DFT results

MoSe2 (molybdenum(IV) selenide), two-dimensional (2D) nanosheet, bilayer, one layer rotated by 180°, Se directly above Se | PBE+D3(BJ) | a-axis lattice constant: 3.280 Å | average nearest-neighbor distance: 2.530 Å | thickness excluding van der Waals radii: 10.33 Å | spacing d between monolayer centers in the bilayer: 6.977 Å
CuGeO2 in P3m1 | GGA-PBE (remark: doubtful: the average over energy may be far from the value at the Fermi level itself, and can even change the other way) | density of states within about 0.4 eV of the Fermi energy: 0.607 states/eV per atom | degree of spin polarisation around EF: -23.99 %
SrSeS in Cmmm, 1 + 1 superlattice | GGA-PBEsol | mh* (harmonic average over directions): 0.738 m_0
rhombohedral AlBiO3 in R3m | GGA-PBEsol | mean atomic volume: 11.1 A^3/atom
tetragonal GaBIn2P4 in P-4m2, m/n superlattice, m = 3, n = 3 | GGA-PBE (remark: doubtful) | electron band mass: 0.17 m_0
HfSTe, two-dimensional (2D) nanosheet, bilayer, one layer rotated by 180°, S directly above S | PBE+D3(BJ) | a-axis lattice constant: 3.753 Å | average nearest-neighbor distance: 2.653 Å | thickness excluding van der Waals radii: 9.577 Å | spacing d between monolayer centers in the bilayer: 6.349 Å
rhombohedral GaScO3 in R3c | GGA-PBEsol | mean atomic volume: 10.6 A^3/atom
tetragonal Mg3SSe2 in I-4m2 | HSE06@PBE | calculated band-gap energy: 3.73 eV
tetragonal ordered Ba0.5Sr0.5Al4 in P4/nmm, m/n superlattice, m = 2, n = 2 | GGA-PBEsol | density of states within about 0.4 eV of the Fermi energy: 0.271 states/eV per atom
tetragonal CuAgTi2 in P4mm | r²SCAN+D3(BJ) | density of states within about 0.4 eV of the Fermi energy: 0.544 states/eV per atom
Si (elemental silicon), two-dimensional (2D) nanosheet | rev-vdW-DF2 | a-axis lattice constant: 3.898 Å | average nearest-neighbor distance: 2.250 Å | thickness excluding van der Waals radii: 0.000 Å
trigonal ordered Al0.5Ga0.5P in P3m1, m/n superlattice, m = 2, n = 2 | GGA-PBE | ρ_calc: 3.158 g/cc | average nearest-neighbor distance: 2.381 Å | a-axis lattice constant: 3.884 Å | lattice parameter c: 12.77 Å | average distance d_avg from Al to the 4 nearest atoms: 2.382 Å | average distance d_avg from Ga to the 4 nearest atoms: 2.386 Å
rhombohedral RuZrSn2O6 in R3m | r²SCAN | density of states within about 0.4 eV of the Fermi energy: 0.266 states/eV per atom | degree of spin polarisation around EF: -96.51 % | maximum atom-resolved spin moment: 1.438 Bohr magnetons
GaInSeTe, two-dimensional (2D) nanosheet, parallel-stacked bilayer, Se on top of Te | PBE+D3(BJ) (remark: doubtful) | ionization potential: 4.63 eV
hexagonal FeTe in P63/mmc | r²SCAN | density of states within about 0.4 eV of the Fermi energy: 0.799 states/eV per atom | degree of spin polarisation around EF: -38.64 % | maximum atom-resolved spin moment: 2.259 Bohr magnetons [experimental value: FeTe (P4/nmm): ordered moment = 2.3 μB (for Fe, approximate)]
MgNb3 in Pm-3n | LAK (remark: doubtful: it includes the strain energy of another functional's geometry) | formation energy per atom: 0.25 eV/atom